Computed values

* molybdenum in No. 229, (100) cleavage with Cu replacing Mo atoms at the fracture plane, Cu areal density 2.52 nm⁻², i.e. 1 per 4 in-plane primitive cells, uncharged cell, interlayer spacing 1.58 Å at the cut: r2SCAN (remark: r2SCAN probably overstates the clean faces' magnetism) largest atomic magnetic moment (at a rigid opening of 2.2 Å) 0.94 μB, largest atomic magnetic moment (rigidly separated, far apart) 1.12 μB
* amorphous Ga-Zn-O with Ga:Zn = 2:1, O atom (neighbours Ga at 1.84 Å (which has 4 O), Ga at 1.84 Å (5 O), Zn at 2.05 Å (4 O)), pristine, quenched model 5: LAK ΔSCF on r²SCAN geometries (remark: not checked against measurements; a learned potential made the glass) core-level O 1s binding-energy shift (relative to its element's mean in the defect-free film) 0.05 eV
* t-phase ZrO₂ (space group P42/nmc) with 6.25 cation% La and 6.25 cation% Nb, on a (001) polar-phase template at 0% epitaxial strain, in its own energetically favored orientation, one Zr₂₈La₂Nb₂O₆₄ quasirandom configuration: r²SCAN+rVV10 (remark: this method missed its lab check) energy relative to the polar Pca21 film 6.0 meV per formula unit
* monoclinic ZrO2 in P21/c, Ge on Zr's site next to Si on Zr's site, in its lowest form at each charge: HSE06 (remark: not checked against measurements) change in formation energy at a hydrostatic volume change of -1.5% (charge 0) -55 meV, change in formation energy at a hydrostatic volume change of +1.5% (charge 0) 56 meV, change in formation energy at -2% biaxial strain in the (001) plane (charge 0) -592 meV, change in formation energy at +2% biaxial strain in the (001) plane (charge 0) 270 meV, change in formation energy at -1% strain under uniaxial stress along [100] (charge 0) 0 meV, change in formation energy at +1% strain under uniaxial stress along [100] (charge 0) -4 meV
* amorphous In-Ga-O with In:Ga = 2:1, O atom (bonded to 3 In and 1 Ga; 3.36 Å from the defect) at an O vacancy holding two H (charge +2; as one H on metal and a hydroxyl; the missing O was bonded to 1 In and 2 Ga; nearest metals Ga at 1.8 Å, Ga at 2.0 Å, In at 2.6 Å, In at 3.3 Å and In at 3.3 Å): HSE06 on r²SCAN geometries (remark: such values missed their lab check; a learned potential made the glass; includes a lasting rearrangement of the glass) quadrupole coupling C_Q of ¹⁷O -2.16 MHz
* reconstructed variant of F-bearing amorphous HfO₂, recoil ejection of HfF from the surface, 17.19 eV recoil of HfF as a whole along the outward surface normal, 2 Hf-O and 3 Hf-F bonds to the surface, Hf 1.90 Å below the highest atom, 1.19 nm² cell, 0 K, single trajectory, departing fragment = kicked atoms plus any ligands still attached, minus any atoms that broke away: r²SCAN molecular dynamics (remark: a learned potential made the glass) kinetic energy of the departing fragment along the normal (at 14.19 fs) 15.25 eV, kinetic energy of the departing fragment along the normal (at 26.34 fs) 12.01 eV, kinetic energy of the departing fragment along the normal (at 42.59 fs) 7.62 eV, kinetic energy of the departing fragment along the normal (at 65.9 fs) 3.90 eV, kinetic energy of the departing fragment along the normal (at 94.03 fs) 1.93 eV, kinetic energy of the departing fragment along the normal (at 129.9 fs) 1.97 eV
* interstitial F in a stack of monoclinic HfO2(010) between TiN(001) electrodes with 7.5 more O per nm², 2.4 Å inside the electrode from interface 1, 9.4×10¹³ per cm²: HSE06 (remark: one site in one model; the defect moves or rebonds away from this site; includes a wider rearrangement of the stack; only its sign was checked against measurements) shift of the electron barrier (positive if the effective work function rises) 0.06 eV
* Al(CH₃)₃ adsorbed on Ru(0001) with an F precoverage of 11.8 nm⁻², simulation cell of 1.02 nm² in the surface plane: r²SCAN+rVV10//rev-vdW-DF2 (remark: the same calculation in rev-vdW-DF2 missed its lab check on clean surfaces; it may split as it lands; an adsorbed state may be short-lived; it binds differently on the clean surface) change in adsorption energy from the clean surface (positive if weaker) 0.14 eV